Computed values

Crystal & Symmetry & Case & Method & Remark & Result \\
\hline
HgZn3S4 & P3m1 & - & PBE0@PBE & - & theoretical bandgap energy 2.66 eV \\
ZnSiN2 & R3m & - & r²SCAN & - & lattice parameter a 3.053 angstrom; lattice parameter c 15.54 angstrom; theoretical density 4.824 g/cm3; mean NN distance 1.773 angstrom; shortest Si–X distance (X in the first shell) 1.644 angstrom; distance from Si to its farthest first-shell neighbor 1.644 angstrom \\
2H delafossite CuGaO$_{2}$ & - & +3% biaxial strain parallel to (0001) & RPBE & - & electron band mass 0.46 m_e \\
InBN$_{2}$ & Cm & - & GGA-PBEsol & - & theoretical density 6.331 g/cm3; mean NN distance 1.730 angstrom; lattice parameter a 11.08 angstrom; unit cell dimension b 2.963 angstrom; lattice parameter c 5.471 angstrom; lattice parameter β (conventional cell) 116.1 ° \\
MoSe2 & - & sheet & HSE03 & - & CBM depth below vacuum 3.71 eV \\
MnPSe3 & - & sheet & GGA-PBEsol & not the ground state & magnetic moment 0.90 μ_B/atom \\
Ga$_{2}$PBr & R3m & - & LDA (VWN) & - & theoretical bandgap energy 1.19 eV \\
ordered In$_{0.5}$Ga$_{0.5}$S & - & atomically thin sheet, under an in-plane biaxial strain of +1% & HSEsol & doubtful & CBM depth below vacuum 4.34 eV \\
BaSe$_{3}$ & P$\bar{4}$2$_{1}$m & uniaxial strain ∥ [100]: -3% & GGA-PBEsol & doubtful & ε$_{∞}$ (isotropic average) 9.587; directionally averaged long-wavelength refractive index 3.096 \\
HfSSe & P2/m & +0.5% uniaxial strain along [001] & GW (G0W0@LDA) & - & theoretical direct band gap 1.165 eV \\
Ba$_{2}$CdOsO$_{6}$ & Fm$\bar{3}$m & - & r²SCAN & - & density of states within about 0.2 eV of the Fermi energy 0.512 states/eV per atom; spin polarization ratio near the Fermi energy 100 %; largest atomic spin magnetic moment 1.409 μ_B \\
ordered Si$_{0.5}$Ge$_{0.5}$ & R$\bar{3}$m & - & LDA & - & volume 20.9 Å^3/atom \\
TiAl & P$\bar{6}$m2 & -1% biaxial strain parallel to (0001) & GGA-PBE & - & density of states within about 0.2 eV of the Fermi energy 1.197 states/eV per atom; average Fermi velocity 3.006 10⁵ m/s; energy difference ΔE with respect to the unstrained lattice 1.818 meV atom⁻¹; average in-plane stress (σ$_{xx}$ + σ$_{yy}$)/2 (tensile > 0) -2.019 GPa \\
RbPb$_{2}$PBr$_{2}$ & P$\bar{6}$m2 & -2% biaxial strain parallel to (0001) & PET-MAD-S 1.6 (machine-learned potential) & - & energy difference ΔE with respect to the unstrained lattice 4.100 meV atom⁻¹; average in-plane stress (σ$_{xx}$ + σ$_{yy}$)/2 (tensile > 0) -1.038 GPa \\
Li2SnF6 & P-31m & +0.5% uniaxial strain along [11-20] & r²SCAN & - & theoretical bandgap energy 6.31 eV \\
ordered W$_{0.25}$Mo$_{0.75}$S$_{0.5}$Te$_{1.5}$ & P$\bar{6}$m2 & - & rev-vdW-DF2 & - & volume 23.3 Å^3/atom \\